DFT results

* ordered LiTa<sub>0.5</sub>Nb<sub>0.5</sub>O<sub>3</sub> (space group Pmm2, No. 25), P<sub>O</sub> defect (next to 1 Nb), sublattice concentration 1/18: DFT-PBEsol cell length a 3.835 angstrom, b lattice parameter 7.768 angstrom, c-axis length 4.303 angstrom, average distance from the dopant atom to the nearest neighboring atom 2.361 angstrom, ΔV<sub>atom</sub>/V<sub>atom</sub> 3.730 %
* La<sub>2</sub>MgO<sub>6</sub>Si (space group R-3, No. 148), Ga<sub>Mg</sub> defect, sublattice concentration 1/7: DFT-PBEsol substitutional energy 4.54 eV
* Au<sub>2</sub>Cu, (001)-oriented film, ~11 Å thick, outermost Au replaced by Pd: HISS workfunction 5.01 eV
* BCaN<sub>3</sub>Sr<sub>2</sub>(110) surface (space group P4/mmm, No. 123), film 5.2 angstroms in thickness: r2SCAN+SOC VBM depth below vacuum 2.88 eV
* CuGa<sub>2</sub>Sc<sub>2</sub>(100) surface (space group P4/mbm, No. 127), film 12.9 angstroms in thickness: PET-OMat-S (machine-learned potential) surface energy per unit area 1.38 J/m²
* Mg<sub>5</sub>S<sub>9</sub>SbZn<sub>3</sub> (space group P1, No. 1), widely separated impurity pair: SevenNet-0+D3(BJ) (machine-learned potential) (remark: doubtful: the cell, or its vacuum, may be too small for this result) pair interaction energy (negative = attractive) 0.280 eV
* O<sub>6</sub>SrV<sub>2</sub>(001) surface (space group C2/c, No. 15), film 5.6 angstroms in thickness: PBEsol+U (remark: doubtful: it includes the strain energy of another functional's geometry) surface energy per unit area 0.42 J/m²
* Li<sub>2</sub>SiZn (space group F-43m, No. 216): DFT (r2SCAN) CBM effective mass 0.41 m_e
* Ag<sub>5</sub>F<sub>8</sub>In (space group I-4, No. 82), neutral V<sub>Ag</sub> defect (4-fold site), 28-atom simulation cell: DFT (LDA) computed HOMO-LUMO gap 0.088 eV
* Li<sub>5</sub>Nb<sub>2</sub>O<sub>8</sub>Pb (space group P2, No. 3), widely separated impurity pair: TM computed largest spacing between adjacent energy levels near the Fermi level 1.501 eV, computed HOMO-LUMO gap 0.149 eV
* monazite-type AsLaO<sub>4</sub>, Ge<sub>As</sub> defect, sublattice concentration 1/4: DFT-PBEsol (remark: doubtful: two programs disagree under PBEsol) substitutional energy 1.44 eV
* cubic perovskite SrFeO3 (space group Pm-3m), In substituting for Fe, 1 in 7: DFT-PBEsol substitutional energy 1.09 eV
* Po<sub>2</sub>Rb<sub>2</sub>Zn (space group Ibam, No. 72): DFT-PBEsol computed largest spacing between adjacent energy levels near the Fermi level 1.232 eV, computed HOMO-LUMO gap 1.232 eV
* CsH<sub>4</sub>KPd (space group I-4m2, No. 119): hybrid DFT (HSE06) cell length a 6.205 angstrom, c-axis length 8.203 angstrom, mass per unit volume 2.970 g/cm³, mean nearest-neighbor separation 2.049 angstrom, shortest interatomic distance 1.647 angstrom
* IrIn2O6 (space group Pnnm), neutral In vacancy, 36-atom cell, from the pure elements: DFT-PBEsol formation energy E<sub>f</sub> 5.73 eV
* AgAuSn (space group F-43m, No. 216), neutral Au<sub>Sn</sub> defect, 24 atoms per supercell, pure elements as reference: DFT (r2SCAN) formation energy E<sub>f</sub> 0.79 eV
* L12 CrPt<sub>3</sub>, Ag<sub>Cr</sub> defect, sublattice concentration 1/8: BLYP (remark: doubtful) cell spin magnetic moment 18.23 μB
* Cs<sub>2</sub>Sb<sub>2</sub>Ti (space group Ibam, No. 72), neutral Cs<sub>i</sub> defect, 30-atom simulation cell: DFT (r2SCAN) max. displacement of host atoms 2.526 angstrom
* ordered CdS<sub>0.2</sub>Se<sub>0.2</sub>Te<sub>0.6</sub>(11-20) surface (space group R3m, No. 160), film 6.7 angstroms in thickness: DFT (r2SCAN) computed lowest direct bandgap 1.863 eV
* AlHRbSb(11-20) surface (space group R3m, No. 160), film 8.7 angstroms in thickness: sX-LDA electron affinity χ 2.61 eV
* NaBH4 (space group P42/nmc), (001) surface, 11.6 Å film: sX-LDA (remark: doubtful: it includes the strain energy of another functional's geometry) surface energy per unit area 0.24 J/m²
* BaCaCdSb<sub>2</sub> (space group Cmc2<sub>1</sub>, No. 36): DFT-PBEsol frequency of the lowest Γ-point optical mode (negative values denote imaginary frequencies) 50.16 cm-1
* MgO<sub>2</sub>Sr (space group P3<sub>1</sub>21, No. 152): rigid-ion Morse (force field) elastic stiffness coefficient c<sub>44</sub> 20.72 GPa, largest normal-mode wavenumber at the simulation cell's Brillouin-zone center 665.0 cm-1, ν (Hill average) 0.377, longitudinal sound velocity v<sub>l</sub> (polycrystalline) 5.298 km/s, transverse elastic wave velocity in the polycrystal 2.357 km/s, θ<sub>D</sub>^el 315.8 K
* ordered Ni<sub>2</sub>Sn<sub>0.5</sub>Si<sub>0.5</sub>O<sub>4</sub> (space group F-43m, No. 216): DFT-PBEsol net magnetization 0.57 μB/atom
* ordered Si<sub>0.5</sub>Ge<sub>0.5</sub> (space group R3, No. 146): hybrid DFT (HSE06) computed HOMO-LUMO gap 0.000 eV
* AlMoRh<sub>2</sub>(110) surface (space group P4/mmm, No. 123), film 4.0 angstroms in thickness: DFT-PBEsol computed E<sub>g</sub> 0.00 eV
* Cd<sub>4</sub>Se<sub>5</sub>Sn (space group I4/mmm, No. 139): DFT-PBEsol atomic volume 23.0 Å³/atom
* AlRu<sub>6</sub>Ti<sub>5</sub> (space group Immm, No. 71): r2SCAN+SOC (remark: doubtful: it includes the strain energy of another functional's geometry) formation enthalpy -0.87 eV per atom
* In<sub>2</sub>Pt<sub>5</sub>Rh (space group Pbam, No. 55), neutral Rh<sub>In</sub> defect, 32-atom simulation cell: DFT-PBEsol average DOS within approximately ±0.4 eV of the Fermi level 0.883 states/eV per atom
* Ge<sub>2</sub>Sr (space group Pnma, No. 62), neutral V<sub>Ge</sub> defect (site 1 of 3), 24-atom simulation cell: RS-DDH computed largest spacing between adjacent energy levels near the Fermi level 0.240 eV, computed HOMO-LUMO gap 0.240 eV
* CaYCu2Ga4 (space group Amm2), (110) surface, 5.3 Å film: hybrid DFT (HSE06) (remark: doubtful: it includes the strain energy of another functional's geometry) surface energy per unit area 1.25 J/m²
* Al<sub>3</sub>Ru<sub>5</sub>Ti<sub>2</sub>(110) surface (space group P2/m, No. 10), film 5.5 angstroms in thickness: PBEsol+DMFT maximum long-time d-shell magnetic moment in the paramagnetic phase 0.171 μB, largest instantaneous d-shell moment m<sub>inst</sub> 1.549 μB, quasiparticle mass renormalization 1.197